Simulation summary

CoPdGe2 [P2_1] by PBEsol => density of electronic states g(E) within roughly 0.2 eV on either side of the Fermi level 0.523 states/eV per atom
Fe2AsCl [P4mm], freestanding sheet, 1 layer by rev-vdW-DF2 => density of electronic states g(E) within roughly 0.2 eV on either side of the Fermi level 0.470 states/eV per atom, DOS spin polarization near EF 38.77 %, largest single-site spin moment (m_max) 2.305 μ_B
rutile VO2 [P4_2/mnm], (001) face, 7.0 Å film by PBE+D2 => density of electronic states g(E) within roughly 0.2 eV on either side of the Fermi level 0.453 states/eV per atom, DOS spin polarization near EF 88.79 %, largest single-site spin moment (m_max) 0.683 μ_B
rock salt TiC, (110) face, 9.1 Å film by WC => density of electronic states g(E) within roughly 0.2 eV on either side of the Fermi level 0.390 states/eV per atom